Computed values

| Formula | Space group | System | Method | Remark | Result |
|---|---|---|---|---|---|
| MgAl2O4 spinel | Fd-3m, cubic | Pd_Al center, chemical potentials referenced to the elemental phases | HSE06 | a hybrid suits this metal reservoir poorly; not checked against measurements | formation energy with Fermi level in mid gap 7.64 eV; most stable charge with Fermi level in mid gap 0.00 e; formation energy with Fermi level at valence band top (charge +1) 4.65 eV; formation energy with Fermi level at valence band top (charge 0) 7.64 eV; formation energy with Fermi level at valence band top (charge -1) 11.39 eV; formation energy with Fermi level at valence band top (charge -2) 16.96 eV |
| Mg3CdTe4 | P-43m | interstitial Si, an ordered alloy | r2SCAN+rVV10 with HSE06 band edges | a lower state may be missing; such peaks were too low in GaN | emission peak if radiative (hole capture at charge 0) 1.05 eV |
| α-quartz SiO2 | - | F_O–Vac_O center, total magnetic moment 0 μB for q = +1 and 1 μB for q = 0 | HISS | one vibration describes it poorly; such barriers missed their lab check, and real ones can be far lower | Marcus capture barrier (electron capture at charge +1) 0.06 eV; Marcus capture barrier (hole capture at charge 0) 1.23 eV |
| Int-1 of the acidic (H3O⁺) hydrolysis of Si–O in the SiO2 model cluster Si(OSiH3)F2–OSiH3 (aqueous) | - | 4 further explicit waters, etchant at 1 mol/L, associative path; at this point: adduct | B3LYP-D4/C-PCM | - | Si-O distance (bond to the leaving group) 1.669 Å |